Task: estimate the r2SCAN+rVV10 result for the TiN/o-Hf0.5Zr0.5O2/TiN stack in short circuit ((001)-oriented Pca2_1 film, Ti-terminated (111) electrodes) (8 cation planes thick, ordered alloy, rock-salt TiN strained to fit the film, abrupt single-domain model, polarization counted from cubic fluorite, with Hf in place of all the outermost cations at its top interface, polarized toward the top interface, planes counted from the interface that the polarization points away from) (remark: not checked against measurements).
Answer: density of states at the Fermi level in cation plane 7 0.017 per eV per cation and density of states at the Fermi level in cation plane 8 0.25 per eV per cation

Task: estimate the r2SCAN+rVV10 result for FE KNbO3 (tetragonal, P4mm, (001) orientation) contacted on both sides by TiN(001) electrodes shorted together (16 cation planes thick, ending in NbO2 below and KO above, rock-salt TiN strained to fit the film, started as one domain, polarized away from the top interface, planes counted from the interface that the polarization points away from) (remark: not checked against measurements; the electrode is strained by up to 6.0%).
Answer: density of states at the Fermi level in cation plane 7 0.0029 per eV per cation, density of states at the Fermi level in cation plane 8 0.18 per eV per cation, density of states at the Fermi level in cation plane 9 0.0029 per eV per cation, density of states at the Fermi level in cation plane 10 0.21 per eV per cation, density of states at the Fermi level in cation plane 11 0.0037 per eV per cation and density of states at the Fermi level in cation plane 12 0.30 per eV per cation

Task: estimate the r2SCAN+rVV10 result for a short-circuited W(110)/Hf0.5Zr0.5O2(001)/W(110) capacitor with a polar Pca2_1 film (8 cation planes thick, ordered alloy, bcc W strained to fit the film, abrupt single-domain model, polarization counted from cubic fluorite, polarized from bottom to top, with one added H atom between cation planes 7 and 8 from the bottom, one per 79 Å², neutral cell, planes counted from the interface that the polarization points away from) (remark: not checked against measurements).
Answer: density of states at the Fermi level in cation plane 7 0.0079 per eV per cation and density of states at the Fermi level in cation plane 8 0.20 per eV per cation

Task: estimate the r2SCAN+rVV10 result for a shorted capacitor of polar (Pca21) Hf0.5Zr0.5O2 (001) between Mo(110) electrodes (8 cation planes thick, ordered alloy, bcc Mo strained to fit the film, abrupt single-domain model, polarization counted from cubic fluorite, polarized from bottom to top, with one added H atom between cation planes 5 and 6 from the bottom, one per 79 Å², neutral cell, planes counted from the interface that the polarization points away from) (remark: not checked against measurements).
Answer: density of states at the Fermi level in cation plane 7 0.010 per eV per cation and density of states at the Fermi level in cation plane 8 0.17 per eV per cation

Q: What does r2SCAN+rVV10 give for ferroelectric t-PbTiO3(001) (space group P4mm) between O-terminated IrO2(110) electrodes in short circuit (11 cation planes thick, ending in PbO, rutile IrO2 strained to fit the film, single domain, planes counted from the interface that the polarization points away from) (remark: not checked against measurements; an electrode reconstructed; an interface reacted)?
A: The density of states at the Fermi level in cation plane 7 is 3.8e-05 per eV per cation, the density of states at the Fermi level in cation plane 8 is 0.00028 per eV per cation, the density of states at the Fermi level in cation plane 9 is 0.00099 per eV per cation, the density of states at the Fermi level in cation plane 10 is 0.011 per eV per cation and the density of states at the Fermi level in cation plane 11 is 0.062 per eV per cation.

Task: estimate the r2SCAN+rVV10 result for the TiB2/o-HfO2/TiB2 stack in short circuit ((001)-oriented Pca2_1 film, Ti-terminated (0001) electrodes) (8 cation planes thick, AlB2-type TiB2 strained to fit the film, abrupt single-domain model, polarization counted from cubic fluorite, planes counted from the interface that the polarization points away from) (remark: not checked against measurements).
Answer: density of states at the Fermi level in cation plane 7 0.066 per eV per cation and density of states at the Fermi level in cation plane 8 0.29 per eV per cation

Task: estimate the r2SCAN+rVV10 result for a capacitor stack at 0 V (film: wurtzite Ga0.67Sc0.33N (0001), both electrodes: Zr-terminated ZrB2 (0001)) (8 cation planes thick, ordered alloy with zigzag chains of the rarer cation, AlB2-type ZrB2 strained to fit the film, single domain, planes counted from the interface that the polarization points away from) (remark: not checked against measurements; an interface reacted).
Answer: density of states at the Fermi level in cation plane 7 0.071 per eV per cation and density of states at the Fermi level in cation plane 8 0.19 per eV per cation

Task: estimate the r2SCAN+rVV10 result for a shorted capacitor of polar (Pca21) ZrO2 (001) between Mo(110) electrodes (8 cation planes thick, bcc Mo strained to fit the film, abrupt single-domain model, polarization counted from cubic fluorite, with 1 O added for each outermost cation at its top interface, polarized away from the top interface, planes counted from the interface that the polarization points away from) (remark: not checked against measurements).
Answer: density of states at the Fermi level in cation plane 7 0.0081 per eV per cation and density of states at the Fermi level in cation plane 8 0.17 per eV per cation